At the PET-OMat-S (machine-learned potential) level, hexagonal Bi₃Pt₂ (space group P6₃/mmc, no. 194) shows a min. optical phonon freq. at Γ (imag. as negative) of 29.64 cm⁻¹.

According to GFN1-xTB (tight binding), orthorhombic ordered Si₀.₁₂₅Ge₀.₈₇₅ (space group Pmm2, no. 25) has a min. optical phonon freq. at Γ (imag. as negative) of 60.26 cm⁻¹.

At the PET-OMat-S (machine-learned potential) level, cubic AgAl₂Ti (space group Fm3̄m, no. 225) shows a min. optical phonon freq. at Γ (imag. as negative) of 147.8 cm⁻¹.

At the MACE-MPA-0 (machine-learned potential) level, rhombohedral C₄Hf₄OZr (space group R3m, no. 160) shows a min. optical phonon freq. at Γ (imag. as negative) of 69.00 cm⁻¹.

At the PET-MAD-S 1.6 (machine-learned potential) level, cubic F₆Na₂TlW (space group Fm3̄m, no. 225) shows a min. optical phonon freq. at Γ (imag. as negative) of -149.3 cm⁻¹.

According to PBE, trigonal ordered CdSe₀.₅Te₀.₅ (space group P3m1, no. 156) (+3% equibiaxial strain in (0001)) has a min. optical phonon freq. at Γ (imag. as negative) of 27.82 cm⁻¹.

At the MACE-MPA-0 (machine-learned potential) level, W2MoN3 (space group P-6m2) shows a min. optical phonon freq. at Γ (imag. as negative) of 111.9 cm⁻¹.

At the SevenNet-l3i5 (machine-learned potential) level, monoclinic AgCd₂FeTe₄ (space group Cm, no. 8) shows a min. optical phonon freq. at Γ (imag. as negative) of 17.91 cm⁻¹.

At the PET-OMAD-S (machine-learned potential) level, Bi3AsSeTe5 (space group Cm) shows a min. optical phonon freq. at Γ (imag. as negative) of 38.22 cm⁻¹.

At the PBE+D3(BJ) level, hexagonal ordered In₀.₅Ga₀.₅S (space group P6₃mc, no. 186) shows a min. optical phonon freq. at Γ (imag. as negative) of 21.13 cm⁻¹.

At the PET-OMat-S (machine-learned potential) level, cubic triiron silicide (space group Pm3̄m, no. 221) (in the Fe₃Ge lattice) shows a min. optical phonon freq. at Γ (imag. as negative) of 195.4 cm⁻¹.

According to MACE-MPA-0 (machine-learned potential), tetragonal BaCaO₆Ti₂ (space group I4̄2m, no. 121) has a min. optical phonon freq. at Γ (imag. as negative) of -147.9 cm⁻¹.

According to r2SCAN, δ-Ni2Al3 (space group P-3m1) has a min. optical phonon freq. at Γ (imag. as negative) of 208.3 cm⁻¹.

At the PET-OMat-S (machine-learned potential) level, Li4GeSiSe6 (space group Cm) shows a min. optical phonon freq. at Γ (imag. as negative) of 49.54 cm⁻¹.

At the SevenNet-l3i5 (machine-learned potential) level, tetragonal CrF₇K₃ (space group P4/mbm, no. 127) shows a min. optical phonon freq. at Γ (imag. as negative) of -58.45 cm⁻¹.

At the PBEsol level, cubic GaLi (space group Fd3̄m, no. 227) shows a min. optical phonon freq. at Γ (imag. as negative) of 173.5 cm⁻¹.